Simulation summary

r2SCAN+rVV10 run on hydroxylated monoclinic HfO2(001), with 7.6 bridging OH per nm², Cl atom (in Cl5Si2; bonded to Si, and to Hf of the surface; accepting an H bond from O) of the adsorbed product of the step O-H* + Si2Cl6 → O-Si(SiCl3)Cl2* + HCl (SiCl3 = trichlorosilyl), coverage 0.95 per nm² (remark: the product may have lower forms) finished: d(Cl–Si) = 2.27 Å, Cl–Hf bond length to the surface = 2.68 Å, H···A distance as acceptor A in O–H···A = 2.50 Å, vertical distance above the highest heavy atom of the adsorbate-free surface = 1.2 Å
r2SCAN+rVV10 run on distorted, bare (100) slab of cubic TaN, Cl atom (bonded to Si) of intact adsorbed SiCl4, adsorption density 0.65 nm⁻² (remark: the thin slab distorts; the surface is metastable, as it has a lower form; partly dissociated, with a bond stretched by over 18%; at best metastable, as a reacted form is lower) finished: d(Cl–Si) = 2.07 Å, vertical distance above the highest heavy atom of the adsorbate-free surface = 3.9 Å
r2SCAN+rVV10 run on O-covered Ir(111) (0.25 ML, fcc sites, 2×2), Cl atom (bonded to Si; one of 2 alike) of intact adsorbed SiMeCl3, adsorption density 0.98 nm⁻² (remark: at best metastable, as a reacted form is lower) finished: d(Cl–Si) = 2.04 Å, vertical distance above the highest heavy atom of the adsorbate-free surface = 4.6 Å
r2SCAN+rVV10 run on β-Si3N4(0001) with 6.0 OH and 6.0 NH per nm², Cl atom (bonded to Si; accepting 2 H bonds from O) of intact adsorbed Si2Cl6, coverage 0.67 per nm² (remark: the surface is metastable, as it has a lower form; partly dissociated, with a bond stretched by over 18%; a bond of the surface opens) finished: d(Cl–Si) = 2.47 Å, shortest H···acceptor distance among hydrogen bonds accepted from O = 2.06 Å, vertical distance above the highest heavy atom of the adsorbate-free surface = 1.6 Å
r2SCAN+rVV10 run on clean, dimerized Si₀.₅Ge₀.₅(100) with p(2x2) dimer buckling, Cl atom (bonded to Si of the surface) of reacted BCl3 (split into BCl2 (on Ge) and Cl (on Si)), adsorption density 0.82 nm⁻² (remark: one random arrangement of the alloy; other products may be lower) finished: Cl–Si bond length to the surface = 2.08 Å, vertical distance above the highest heavy atom of the adsorbate-free surface = 1.5 Å
r2SCAN+rVV10 run on Ru(0001) with a quarter monolayer of atomic oxygen adsorbed at hcp hollows in a (2×2) arrangement, Cl atom (bonded to Si; one of 2 alike) of intact adsorbed SiMeCl3, adsorption density 0.99 nm⁻² (remark: at best metastable, as a reacted form is lower) finished: d(Cl–Si) = 2.04 Å, vertical distance above the highest heavy atom of the adsorbate-free surface = 4.6 Å
r2SCAN+rVV10 run on hydroxyl-terminated wurtzite ZnO(0001) with bridging OH at a surface density of 5.6 nm⁻², Cl atom (in ClH2Si; bonded to Si) of reacted SiH2Cl2 (split into ClH2Si (on O) and Cl (on Zn)), adsorption density 0.92 nm⁻² (remark: the slab has an unscreened polarization field; other products may be lower) finished: d(Cl–Si) = 2.10 Å, vertical distance above the highest heavy atom of the adsorbate-free surface = 1.9 Å